DFT results

Within PBE0-D3(BJ)//ωB97X-D3(BJ), the gas-phase electron-impact dissociative ionization e + MoO(OH)2 → MoO(OH)⁺ + OH + 2e (remark: not checked against measurements; a ground state's spin is unsure) is found to have a thermodynamic energy threshold E_thr at 0 K of 12.26 eV.
Within B2GP-PLYP-D3(BJ)//ωB97X-D3(BJ), the gas-phase electron-impact dissociative ionization e + Rh(CO)2(NO) → Rh(CO)2⁺ + NO + 2e (remark: not checked against measurements; a ground state's spin is unsure) is found to have a thermodynamic energy threshold E_thr at 0 K of 10.18 eV.
Within B2GP-PLYP-D3(BJ)//ωB97X-D3(BJ), the gas-phase dissociative electron attachment e⁻ + Sn(tBu)(NMe2) → Sn(NMe2) + tBu⁻ (remark: not checked against measurements) is found to have a thermodynamic energy threshold E_thr at 0 K of 2.08 eV.
the gas-phase dissociative ionization e⁻ + MnMe(CO)4 → Mn(CO)4⁺ + CH3 + 2 e⁻ was studied in PBE0-D3(BJ)//ωB97X-D3(BJ) (remark: not checked against measurements; a ground state's spin is unsure), where its thermodynamic energy threshold E_thr at 0 K equals 9.12 eV.
Within r²SCAN-D4//ωB97X-D3(BJ), the gas-phase dissociative ionization e⁻ + ZnCl(hmds) → Zn(hmds)⁺ + Cl + 2 e⁻ (hmds: bis(trimethylsilyl)amido) (remark: not checked against measurements) is found to have a thermodynamic energy threshold E_thr at 0 K of 11.89 eV.
the gas-phase ion-pair formation e⁻ + CF3CF2CHF2 → C2F5⁻ + CHF2⁺ + e⁻ (parent molecule: 1,1,1,2,2,3,3-heptafluoropropane) was studied in r²SCAN-D4//ωB97X-D3(BJ) (remark: not checked against measurements), where its thermodynamic energy threshold E_thr at 0 K equals 10.73 eV.
Within PBE0-D3(BJ)//ωB97X-D3(BJ), the gas-phase ion-pair formation e⁻ + GaMe(iBu) → Ga(iBu)⁺ + CH3⁻ + e⁻ (remark: not checked against measurements) is found to have a thermodynamic energy threshold E_thr at 0 K of 8.65 eV.
Within ωB97M-V//ωB97X-D3(BJ), the gas-phase ion-pair formation e⁻ + EtCOOH → CH2C(O)OH⁻ + CH3⁺ + e⁻ (parent molecule: propionic acid) (remark: not checked against measurements) is found to have a thermodynamic energy threshold E_thr at 0 K of 11.68 eV.